When CrFe2V5 (I4/mmm) is calculated with r2SCAN, the mean spins with what they induce (Cr) is 1.67 μB and the mean spins with what they induce (Fe) is 1.94 μB.

We ran r2SCAN+rVV10 on CsGdS2 (P6_3/mmc) and found that its distance to the next valence band of its spin is 0.00 eV.

When C22H8F14N2O4 (P-1) is calculated with HSE06, the calculated least direct gap is 2.95 eV and the calculated band gap with spin-orbit coupling is 2.76 eV.

When CuGeNi14 (Amm2) is calculated with r2SCAN, the nearest neighbours (Ni–Ge) is 2.46 Å, the nearest neighbours (Ni–Ni) is 2.46 Å and the nearest neighbours (Ni–Cu) is 2.47 Å.

We ran r2SCAN on AgNa2O4Rh (P2/m) and found that its formation energy is -1.08 eV per atom.

We ran r2SCAN on Pu5Ru3 (I4/mcm) and found that its formation energy is -0.24 eV per atom.

We ran r2SCAN on Ca2CuGe4Ru3 (P-4m2) and found that its volume is 17.9 Å³ per atom.

We ran r2SCAN on MgSc2YZn4 (R-3m) and found that its electrons per atom (filled shells, Y 4d) is 2.8, its band centre from the Fermi level (filled shells, Y 4d) is -1.82 eV, its electrons per atom (filled shells, Sc 3d) is 2.2, its band centre from the Fermi level (filled shells, Sc 3d) is -1.53 eV, its electrons per atom (filled shells, Zn 3d) is 9.9 and its band centre from the Fermi level (filled shells, Zn 3d) is -7.33 eV.